| Crystal | Symmetry | Theory | Mean Bader effective charge Q_B of Ba [e] | Mean Bader effective charge Q_B of Au [e] | Mean Bader effective charge Q_B of Zn [e] | Mean Bader effective charge Q_B of Al [e] |
|---|---|---|---|---|---|---|
| tetragonal AlZn2AuBa | I4mm | r2SCAN | 1.26 | -1.34 | -0.29 | 0.65 |